Simulation summary

[DFT (r2SCAN)] orthorhombic CoFe [Cmmm, #65]: density of electronic states g(E) within roughly 0.2 eV on either side of the Fermi level = 0.501 states/eV per atom, spin polarization around the Fermi energy = -48.96 %, largest atomic spin magnetic moment = 2.841 Bohr magnetons [measured: CoFe (CuZn type, Pm-3m): ordered moment = 3 μB (for Fe, ordered state)]
[SCAN] vanadium dioxide(R): density of electronic states g(E) within roughly 0.2 eV on either side of the Fermi level = 0.461 states/eV per atom, spin polarization around the Fermi energy = 100 %, largest atomic spin magnetic moment = 1.135 Bohr magnetons
[DFT (PBE)] ThCr2Si2-type As2LaPd2, -2% biaxial strain parallel to (001): density of electronic states g(E) within roughly 0.2 eV on either side of the Fermi level = 0.310 states/eV per atom, E_strained − E_unstrained = 5.329 meV/atom, mean in-plane stress σ∥ (positive = tensile) = -2.089 GPa
[DFT (r2SCAN)] trigonal CNNbW [P3m1, #156], +1.5% biaxial strain parallel to (0001): density of electronic states g(E) within roughly 0.2 eV on either side of the Fermi level = 0.123 states/eV per atom